Calculated properties

sulvanite-type copper tantalum selenide, uniaxial strain ∥ [111]: +2.4%, transverse dimensions constant
functional: DFT (r2SCAN)
hole mass (harmonic mean over directions): 0.669 m_e
energy relative to the unstrained cell: 2.550 meV/atom
uniaxial stress, positive in tension: 1.465 GPa

monoclinic AlInN$_3$Sc (No. 12)
functional: DFT (LDA)
remark: doubtful
hole mass (harmonic mean over directions): 0.491 m_e

trigonal AlAs$_6$Ga$_5$ (No. 156)
functional: PBE+D3(BJ)
remark: doubtful: the gap is so narrow that the bands may be inverted
hole mass (harmonic mean over directions): 0.050 m_e

orthorhombic Cd$_3$HgSeTe$_4$Zn (No. 21)
functional: DFT (r2SCAN)
hole mass (harmonic mean over directions): 0.166 m_e

cubic CaO$_6$SbTa (No. 216)
functional: LDA+U
remark: doubtful
hole mass (harmonic mean over directions): 1.374 m_e

NaLi7O4 (P-43m)
functional: PBE+D3(BJ)
remark: doubtful
hole mass (harmonic mean over directions): 1.520 m_e

rhombohedral AlB$_3$GaN$_5$ (No. 160), +0.75% equibiaxial strain in (11$\bar{2}$0)
functional: DFT-PBEsol
hole mass (harmonic mean over directions): 0.946 m_e
energy relative to the unstrained cell: 1.632 meV/atom
mean in-plane stress, positive in tension: 4.655 GPa

orthorhombic AlGaN$_2$ (No. 31), -3% equibiaxial strain in (100)
functional: GLLB-SC
hole mass (harmonic mean over directions): 0.662 m_e

cubic BiKO$_6$Ti$_2$ (No. 225), pressure: 6 GPa
functional: PBE+SOC
remark: doubtful
hole mass (harmonic mean over directions): 1.474 m_e

rhombohedral GeMg$_2$O$_6$Si (No. 146)
functional: DFT (r2SCAN)
hole mass (harmonic mean over directions): 2.285 m_e

monoclinic AsB$_3$P$_2$ (No. 8)
functional: DFT (LDA)
hole mass (harmonic mean over directions): 0.351 m_e

tetragonal O$_8$Pb$_2$TeW (No. 82)
functional: LAK
hole mass (harmonic mean over directions): 1.644 m_e

hexagonal La2O3 (P-3m1), +1.5% biaxial strain in the (0001) plane
functional: DFT (r2SCAN)
hole mass (harmonic mean over directions): 1.744 m_e

monoclinic Al$_2$GaN$_4$Sc (No. 8)
functional: r2SCAN+rVV10
hole mass (harmonic mean over directions): 2.141 m_e

rhombohedral Cl$_3$Ge$_2$Mg$_2$N$_3$ (No. 146), +2.4% equibiaxial strain in (10$\bar{1}$0)
functional: DFT (LDA)
remark: doubtful
hole mass (harmonic mean over directions): 0.823 m_e

CuMnO2 (P-1), +1.5% uniaxial strain along [001]
functional: DFT-PBE
remark: doubtful
hole mass (harmonic mean over directions): 2.472 m_e

cubic GeO$_3$Ti
functional: DFT-PBE
remark: doubtful
hole mass (harmonic mean over directions): 1.472 m_e

monoclinic AlGaSb$_2$ (No. 6), uniaxial [010] strain of +1.6%
functional: DFT-PBEsol
remark: doubtful: the gap is so narrow that the bands may be inverted
hole mass (harmonic mean over directions): 0.082 m_e

trigonal C$_8$Si$_7$Sn (No. 156)
functional: DFT-PBE
hole mass (harmonic mean over directions): 0.621 m_e

orthorhombic BrS (No. 41)
functional: DFT (LDA)
remark: doubtful: it relaxed to a cell whose proportions differ from the given one's by over 8%
hole mass (harmonic mean over directions): 0.864 m_e

MgPb2O3 (P4mm)
functional: rev-vdW-DF2
hole mass (harmonic mean over directions): 1.820 m_e

Pb2BiTaO6 (Pmm2)
functional: LAK
remark: doubtful
hole mass (harmonic mean over directions): 1.488 m_e

Sc3GaO6 (R3), +3% biaxial strain in the (11-20) plane, other dimensions held
functional: vdW-DF
remark: doubtful
hole mass (harmonic mean over directions): 1.473 m_e

GaInO$_3$ II
functional: LAK
hole mass (harmonic mean over directions): 1.642 m_e